First-principles data

| Crystal | Space group | measured | Theory | Result |
|---|---|---|---|---|
| PbSbO2Cl | Cmcm | density = 7.2 g/cm³ (nadorite) | r2SCAN+rVV10 | ρ_calc 7.10 g/cm^3; formation energy with respect to competing phases -70 meV/atom; cohesion energy 4.09 eV/atom |
| MoCaO3 | Imma | MoCaO3 (perovskite type, Pnma): density = 5.171 g/cm³ (X-ray cell volume) | r²SCAN | ρ_calc 5.11 g/cm^3; formation energy with respect to competing phases 56 meV/atom; cohesion energy 5.84 eV/atom; N(EF) 0.32 per eV per atom |
| Cs3AsO4 | Cm | - | r²SCAN | ρ_calc 4.65 g/cm^3; cohesion energy 3.86 eV/atom |
| alpha-ThCl4 | - | density = 4.64 g/cm³ (tetragonal) | r2SCAN+D4 | ρ_calc 4.64 g/cm^3 |
| Ru2WB5 | P-3m1 | - | r²SCAN | ρ_calc 9.70 g/cm^3; formation energy with respect to competing phases 24 meV/atom; cohesion energy 6.78 eV/atom; N(EF) 0.30 per eV per atom |
| Be2LaN2 | P4/mbm | - | r²SCAN | ρ_calc 5.20 g/cm^3; formation energy with respect to competing phases -26 meV/atom; cohesion energy 5.48 eV/atom; N(EF) 0.23 per eV per atom |
| CsPoF5 | P4mm | - | PBEsol | ρ_calc 4.34 g/cm^3 |
| Ru4Ti3Sb | Im-3m | - | r²SCAN | ρ_calc 9.37 g/cm^3; cohesion energy 5.87 eV/atom; N(EF) 0.706 per eV per atom |
| Heusler GaTaRu2 | - | - | r²SCAN | ρ_calc 12.93 g/cm^3; formation energy with respect to competing phases -170 meV/atom; cohesion energy 6.50 eV/atom; N(EF) 0.02 per eV per atom |
| Ba2BiNbO6 | R-3 | - | r²SCAN | ρ_calc 7.08 g/cm^3; formation energy with respect to competing phases 22 meV/atom; cohesion energy 5.68 eV/atom |
| Zr2O | Pnnm | - | r²SCAN | ρ_calc 6.93 g/cm^3; formation energy with respect to competing phases 23 meV/atom; N(EF) 0.38 per eV per atom |
| InHgTlTe4 | I-4 | - | r²SCAN | ρ_calc 6.68 g/cm^3; formation energy with respect to competing phases 50 meV/atom; cohesion energy 2.29 eV/atom |
| Sn5Rh6B2 | P-62m | - | r²SCAN | ρ_calc 9.71 g/cm^3; formation energy with respect to competing phases -13 meV/atom; cohesion energy 5.19 eV/atom; N(EF) 0.25 per eV per atom |
| BeLiN | P4/nmm | - | rev-vdW-DF2 | ρ_calc 2.30 g/cm^3; formation energy with respect to competing phases 21 meV/atom |
| InMg2Sr | Cmcm | - | r²SCAN | ρ_calc 3.63 g/cm^3; formation energy with respect to competing phases 16 meV/atom; cohesion energy 2.21 eV/atom; N(EF) 0.43 per eV per atom |
| KBaInBr4 | Cc | - | r2SCAN+rVV10 | ρ_calc 4.35 g/cm^3; formation energy with respect to competing phases 23 meV/atom; cohesion energy 3.52 eV/atom |